crystal, space group, functional, remark, result
TiSe (titanium monoselenide), P-6m2, r²SCAN, -, elastic tensor component C13 79.30 GPa; elastic tensor component C33 283.5 GPa; elastic tensor component C44 121.3 GPa; Hill-averaged Poisson ratio 0.215; isotropic aggregate VP 6.234 km/s; polycrystalline transverse sound velocity 3.756 km/s
CsBrCl2 (cesium dichlorobromide), R-3m, DFT-LDA, -, elastic tensor component C13 5.33 GPa; elastic tensor component C33 65.17 GPa; elastic tensor component C44 6.07 GPa; Hill-averaged Poisson ratio 0.299; isotropic aggregate VP 2.965 km/s; polycrystalline transverse sound velocity 1.587 km/s
Hf2S, P-3m1, r²SCAN, -, elastic tensor component C13 104.5 GPa; elastic tensor component C33 226.3 GPa; elastic tensor component C44 102.0 GPa; Hill-averaged Poisson ratio 0.293; isotropic aggregate VP 4.565 km/s; polycrystalline transverse sound velocity 2.472 km/s
F4HLi5, R-3m, GGA-PBEsol, -, elastic tensor component C13 23.30 GPa; elastic tensor component C33 141.6 GPa; elastic tensor component C44 44.22 GPa; Hill-averaged Poisson ratio 0.189; isotropic aggregate VP 7.489 km/s; polycrystalline transverse sound velocity 4.637 km/s
Cd2HgS2Se, R3m, HISS+SOC, -, elastic tensor component C13 43.57 GPa; elastic tensor component C33 98.91 GPa; elastic tensor component C44 16.40 GPa; Hill-averaged Poisson ratio 0.360; isotropic aggregate VP 3.808 km/s; polycrystalline transverse sound velocity 1.782 km/s
C6Si5Ti, R3, GGA-PBEsol, -, elastic tensor component C13 105.2 GPa; elastic tensor component C33 358.7 GPa; elastic tensor component C44 122.2 GPa; Hill-averaged Poisson ratio 0.243; isotropic aggregate VP 10.63 km/s; polycrystalline transverse sound velocity 6.191 km/s
CoCrF6, R-3, GGA-PBEsol, not the ground state, elastic tensor component C13 26.31 GPa; elastic tensor component C33 102.6 GPa; elastic tensor component C44 53.59 GPa; largest local magnetic moment (spin contribution) 2.768 μ_B; Hill-averaged Poisson ratio 0.071; isotropic aggregate VP 4.448 km/s
CaMg5P4, P-3m1, GGA-PBEsol, -, elastic tensor component C13 31.59 GPa; elastic tensor component C33 100.9 GPa; elastic tensor component C44 38.79 GPa; Hill-averaged Poisson ratio 0.259; isotropic aggregate VP 6.815 km/s; polycrystalline transverse sound velocity 3.889 km/s